First-principles data

HSE06 gives a •N≡Ga2Al dangling bond with an added F, near the interface of Si3N4 on polar-face Al0.25Ga0.75N (1.1 Å into the Al0.25Ga0.75N from interface 2, the N face, (000-1), of Al0.25Ga0.75N against Si3N4) (remark: one site in one model; the passivant doesn't stay bonded at the defect; the defect moves or rebonds away from this site; this method missed its lab check) an isotropic N-14 hyperfine coupling of the atom with the most spin (charge state -1) of 31.9 MHz. HSE06 predicts that substitutional N on an O site with added H near the amorphous HfO2/amorphous InGaZn4O7 interface (6.7 Å into the amorphous InGaZn4O7 from interface 1) (remark: one site in one model; the passivant doesn't stay bonded at the defect; its depth differs with its charge; this method missed its lab check) has an isotropic N-14 hyperfine coupling of the atom with the most spin (charge state +5) of 37.3 MHz. HSE06 predicts that interstitial H atom in the vicinity of the a-Al2O3/a-Si3N4 interface (2.4 Å into the amorphous Si3N4 from interface 2, bonded to 1 N at charge +1, bonded to 1 Si at charge -1) (remark: one site in one model; this method missed its lab check) has an isotropic N-14 hyperfine coupling of the atom with the most spin (charge state 0) of 22.4 MHz. HSE06 gives a single oxygen vacancy flanked by 2 N that substitute for 2 O, near the interface of amorphous Al2O3 on amorphous SiO2 (0.6 Å into the amorphous Al2O3 from interface 1) (remark: one site in one model; involves a charge at which two N have bonded as N2 or its anion; the defect moves or rebonds away from this site; this method missed its lab check) an isotropic N-14 hyperfine coupling of the atom with the most spin (charge state +3) of 44.6 MHz. HSE06 predicts that a Ga vacancy with added 2 H near the interface of Al2O3 on GaN(0001) (0.8 Å into the GaN from interface 1, the Ga face, (0001), of GaN against Al2O3) (remark: one site in one model; this method missed its lab check) has an isotropic N-14 hyperfine coupling of the atom with the most spin (charge state +3) of 21.2 MHz. HSE06 predicts that an N dangling bond (backed by three Ga) with added F near the interface of HfO2 on GaN(0001) (1.2 Å into the GaN from interface 2, the N face, (000-1), of GaN against HfO2) (remark: one site in one model; the passivant doesn't stay bonded at the defect; the defect moves or rebonds away from this site; this method missed its lab check) has an isotropic N-14 hyperfine coupling of the atom with the most spin (charge state -1) of 36.2 MHz. HSE06 gives a Ga-site vacancy with H added, near the interface of SiO2 on the polar faces of GaN (depth 3.3 Å in the GaN, Ga-polar (0001) face against SiO2, interface 1) (remark: one site in one model; this method missed its lab check) an isotropic N-14 hyperfine coupling of the atom with the most spin (charge state -1) of 34.9 MHz. HSE06 gives interstitial O atom in the vicinity of the SiO2/Si3N4 interface (0.5 Å into the amorphous SiO2 from interface 2, bonded to 2 Si at charge +2, bonded to 2 Si at charge -2) (remark: one site in one model; this method missed its lab check) an isotropic N-14 hyperfine coupling of the atom with the most spin (charge state +1) of 21.2 MHz. HSE06 predicts that a Si DB (3 C back-bonds) with N on the Si site, SiO2/4H-SiC(11-20) near-interface (0.8 Å into the 4H-SiC from interface 2) (remark: one site in one model; this method missed its lab check) has an isotropic N-14 hyperfine coupling of the atom with the most spin (charge state -1) of 57.3 MHz. HSE06 predicts that V_Al near the SiO2/Al0.25Ga0.75N interface on the polar faces of Al0.25Ga0.75N (3.9 Å into the Al0.25Ga0.75N from interface 2, the N face, (000-1), of Al0.25Ga0.75N against SiO2, at a site bonded to 4 N) (remark: one site in one model; this method missed its lab check) has an isotropic N-14 hyperfine coupling of the atom with the most spin (charge state -1) of 17.8 MHz. HSE06 predicts that N on O's site with added H near the interface of amorphous Al2O3 on amorphous In3GaZn2O8 (2.4 Å into the amorphous In3GaZn2O8 from interface 1) (remark: one site in one model; this method missed its lab check) has an isotropic N-14 hyperfine coupling of the atom with the most spin (charge state +3) of 39.4 MHz.